Simulation summary

r2SCAN+rVV10 run on 8-formula-unit perovskite CaTiO3 cell containing 1 Y and 1 Nb in place of Ti atoms, lowest-energy configuration found, zero stress, space group P1 (remark: not checked against measurements) finished: ECN of Ti = 5.6, largest Ti displacement magnitude u_max from ideal positions = 0.13 Å, average Nb–ligand bond length = 1.976 Å, minimum Nb bond distance d_min = 1.929 Å, ECN of Nb = 5.8, largest Nb displacement magnitude u_max from ideal positions = 0.07 Å
r2SCAN+rVV10 run on Ruddlesden-Popper-type Sr5Ti4O13, (001) film clamped to the lattice of SrVO3, space group Ccce (remark: not checked against measurements) finished: ECN of Ti = 5.9, largest Ti displacement magnitude u_max from ideal positions = 0.05 Å, largest O displacement magnitude u_max from ideal positions = 0.24 Å
r2SCAN+rVV10 run on 8-formula-unit perovskite SrTiO3 cell containing 1 Ga and 1 Nb in place of Ti atoms, lowest-energy configuration found, zero stress, space group P1 (remark: not checked against measurements) finished: ECN of Ti = 5.9, largest Ti displacement magnitude u_max from ideal positions = 0.09 Å, average Nb–ligand bond length = 1.968 Å, minimum Nb bond distance d_min = 1.949 Å, ECN of Nb = 6, largest Nb displacement magnitude u_max from ideal positions = 0.02 Å
r2SCAN+rVV10 run on P21/c ZrO2 with 6.25% of the cations replaced by Ti, in-plane cell vectors of the polar phase's (111) plane scaled by -2% biaxial strain, own orientation of lowest energy, one special quasi-random Zr30Ti2O64 cell (remark: the monoclinic phase is strongly distorted) finished: effective coordination number (ECN) of Ti = 5.2, mean bond distance of Ti to its bonded neighbours = 1.950 Å, effective coordination number (ECN) of Zr = 6.3, mean bond distance of Zr to its bonded neighbours = 2.121 Å, effective coordination number (ECN) of O = 3.2, mean bond distance of O to its bonded neighbours = 2.111 Å
r2SCAN+rVV10 run on antipolar orthorhombic (Pbca) Hf0.5Zr0.5O2 with Ti on 12.5% of the cation sites, stress-free, one quasi-random Hf14Zr14Ti4O64 cell finished: effective coordination number (ECN) of Ti = 6.5, mean bond distance of Ti to its bonded neighbours = 2.042 Å, effective coordination number (ECN) of Hf = 6.9, mean bond distance of Hf to its bonded neighbours = 2.130 Å, effective coordination number (ECN) of Zr = 6.8, mean bond distance of Zr to its bonded neighbours = 2.143 Å
r2SCAN+rVV10 run on Ruddlesden-Popper Sr3Ti2O7 with 2 Hf for Ti in 2 formula units, lowest arrangement found, stress-free, space group Cc (remark: not checked against measurements) finished: ECN of Ti = 5.8, largest Ti displacement magnitude u_max from ideal positions = 0.10 Å, average Hf–ligand bond length = 2.058 Å, minimum Hf bond distance d_min = 2.038 Å, ECN of Hf = 6, largest Hf displacement magnitude u_max from ideal positions = 0.04 Å
r2SCAN+rVV10 run on P21/c Hf0.5Zr0.5O2 with 12.5% of the cations replaced by Ti, in-plane cell vectors of the polar phase's (001) plane scaled by 0% biaxial strain, own orientation of lowest energy, one special quasi-random Hf14Zr14Ti4O64 cell finished: effective coordination number (ECN) of Ti = 6.0, mean bond distance of Ti to its bonded neighbours = 2.019 Å, effective coordination number (ECN) of Hf = 6.8, mean bond distance of Hf to its bonded neighbours = 2.125 Å, effective coordination number (ECN) of Zr = 6.7, mean bond distance of Zr to its bonded neighbours = 2.135 Å
r2SCAN+rVV10 run on polar orthorhombic HfO2 (space group 29) with a cation-site Ti fraction of 6.25%, (001) film, εxx = εyy = -2%, single SQS cell (Hf30Ti2O64) finished: effective coordination number (ECN) of Ti = 6.4, mean bond distance of Ti to its bonded neighbours = 2.020 Å, effective coordination number (ECN) of Hf = 6.8, mean bond distance of Hf to its bonded neighbours = 2.113 Å, effective coordination number (ECN) of O = 3.4, mean bond distance of O to its bonded neighbours = 2.104 Å
r2SCAN+rVV10 run on perovskite BaTiO3 with 2 interstitial H and 1 Ba vacancy in 8 formula units, lowest arrangement found, stress-free, space group P1 (remark: not checked against measurements) finished: ECN of Ti = 4.9, largest Ti displacement magnitude u_max from ideal positions = 0.27 Å, largest O displacement magnitude u_max from ideal positions = 0.22 Å, average H–ligand bond length = 0.970 Å, minimum H bond distance d_min = 0.970 Å, ECN of H = 1
r2SCAN+rVV10 run on rutile TiO2 with 2 Ti replaced by Al and 1 oxygen vacancy in a supercell of 16 formula units, lowest arrangement found, (110) film at 0% biaxial strain, space group Fmm2 (remark: not checked against measurements; for one orientation of the dopants) finished: ECN of Ti = 5.6, largest Ti displacement magnitude u_max from ideal positions = 0.39 Å, largest O displacement magnitude u_max from ideal positions = 0.18 Å
r2SCAN+rVV10 run on CaTiO3 with the perovskite structure, (111)-oriented film under -2% biaxial strain, space group P21/c (remark: not checked against measurements) finished: ECN of Ti = 6, largest Ti displacement magnitude u_max from ideal positions = 0.00 Å, largest O displacement magnitude u_max from ideal positions = 0.46 Å
r2SCAN+rVV10 run on Al0.67Sc0.33N in the NaCl (B1) structure containing 2.08% magnesium and 2.08% titanium on the metal sites, zero external stress, random alloy modelled by one Al30Sc16TiMgN48 SQS finished: effective coordination number (ECN) of Ti = 5.9, mean bond distance of Ti to its bonded neighbours = 2.068 Å, effective coordination number (ECN) of N = 5.8, mean bond distance of N to its bonded neighbours = 2.099 Å
r2SCAN+rVV10 run on antipolar orthorhombic (Pbca) ZrO2 with Ti on 3.12% of the cation sites, stress-free, one quasi-random Zr31TiO64 cell finished: effective coordination number (ECN) of Ti = 6.4, mean bond distance of Ti to its bonded neighbours = 2.045 Å, effective coordination number (ECN) of Zr = 6.8, mean bond distance of Zr to its bonded neighbours = 2.148 Å, effective coordination number (ECN) of O = 3.4, mean bond distance of O to its bonded neighbours = 2.142 Å
r2SCAN+rVV10 run on Ruddlesden-Popper-type Sr3Ti2O7, (001)-oriented film under +1% biaxial strain, space group I4/mmm (remark: not checked against measurements) finished: ECN of Ti = 6, largest Ti displacement magnitude u_max from ideal positions = 0.04 Å, largest O displacement magnitude u_max from ideal positions = 0.05 Å
r2SCAN+rVV10 run on Ruddlesden-Popper Sr3Ti2O7 with 2 Al for Ti and 1 O vacancy in 2 formula units, lowest arrangement found, stress-free, space group Cmmm (remark: not checked against measurements) finished: ECN of Ti = 6, largest Ti displacement magnitude u_max from ideal positions = 0.02 Å, average Al–ligand bond length = 1.847 Å, minimum Al bond distance d_min = 1.791 Å, ECN of Al = 5, largest Al displacement magnitude u_max from ideal positions = 0.27 Å
r2SCAN+rVV10 run on antipolar orthorhombic (Pbca) Hf0.5Zr0.5O2 with Ti on 6.25% of the cation sites, clamped to the polar phase's (111) plane at 0% biaxial strain, in its own lowest orientation, one quasi-random Hf15Zr15Ti2O64 cell finished: effective coordination number (ECN) of Ti = 6.4, mean bond distance of Ti to its bonded neighbours = 2.045 Å, effective coordination number (ECN) of Hf = 6.9, mean bond distance of Hf to its bonded neighbours = 2.136 Å, effective coordination number (ECN) of Zr = 6.8, mean bond distance of Zr to its bonded neighbours = 2.148 Å
r2SCAN+rVV10 run on anatase (TiO2)_8 containing 4 substitutional Hf at Ti positions, single stress-free SQS cell, P21 (remark: not checked against measurements) finished: ECN of Ti = 5.9, largest Ti displacement magnitude u_max from ideal positions = 0.11 Å, largest O displacement magnitude u_max from ideal positions = 0.16 Å
r2SCAN+rVV10 run on Pbcn-phase HfO2 with Ti substituting 25% of the cations, zero external stress, random alloy modelled by one Hf24Ti8O64 SQS finished: effective coordination number (ECN) of Ti = 5.5, mean bond distance of Ti to its bonded neighbours = 1.960 Å, effective coordination number (ECN) of Hf = 5.8, mean bond distance of Hf to its bonded neighbours = 2.073 Å, effective coordination number (ECN) of O = 2.8, mean bond distance of O to its bonded neighbours = 2.040 Å
r2SCAN+rVV10 run on rutile TiO2 with 1 Al_Ti and 1 H_i per 8-f.u. cell, film orientation: (110), biaxial strain: -2%, space group: P1, configuration: lowest in energy found (remark: not checked against measurements) finished: ECN of Ti = 5.6, largest Ti displacement magnitude u_max from ideal positions = 0.26 Å, largest O displacement magnitude u_max from ideal positions = 0.23 Å, average H–ligand bond length = 0.983 Å, minimum H bond distance d_min = 0.983 Å, ECN of H = 1
r2SCAN+rVV10 run on rutile-structured TiO2 with Ti-site Hf substitution (5 in 8 f.u.), one quasi-random cell, stress-free, space group Imm2 (remark: not checked against measurements) finished: ECN of Ti = 5.6, largest Ti displacement magnitude u_max from ideal positions = 0.22 Å, largest O displacement magnitude u_max from ideal positions = 0.11 Å
r2SCAN+rVV10 run on polar orthorhombic HfO2 (space group 29) with a cation-site Ti fraction of 12.5%, (001) film, εxx = εyy = +2%, single SQS cell (Hf28Ti4O64) finished: effective coordination number (ECN) of Ti = 5.6, mean bond distance of Ti to its bonded neighbours = 1.989 Å, effective coordination number (ECN) of Hf = 6.5, mean bond distance of Hf to its bonded neighbours = 2.130 Å, effective coordination number (ECN) of O = 3.2, mean bond distance of O to its bonded neighbours = 2.109 Å
r2SCAN+rVV10 run on anatase (TiO2)_8 containing 4 substitutional Te at Ti positions, single stress-free SQS cell, P1 (remark: not checked against measurements; the anatase cell is partly reconstructed; functionals give different forms of the anatase cell) finished: ECN of Ti = 5.1, largest Ti displacement magnitude u_max from ideal positions = 0.92 Å, largest O displacement magnitude u_max from ideal positions = 1.63 Å
r2SCAN+rVV10 run on Ruddlesden-Popper-type Ca2TiO4, (001)-oriented film under +2% biaxial strain, space group P42/ncm (remark: not checked against measurements) finished: ECN of Ti = 6, largest Ti displacement magnitude u_max from ideal positions = 0.00 Å, largest O displacement magnitude u_max from ideal positions = 0.40 Å
r2SCAN+rVV10 run on superlattice of alternating rutile TiO2 and ZrO2 layers in the (001) orientation, 1 and 3 cation planes in turn, stress-free, space group Cmmm (remark: not checked against measurements) finished: ECN of Ti = 6, largest Ti displacement magnitude u_max from ideal positions = 0.00 Å, largest O displacement magnitude u_max from ideal positions = 0.10 Å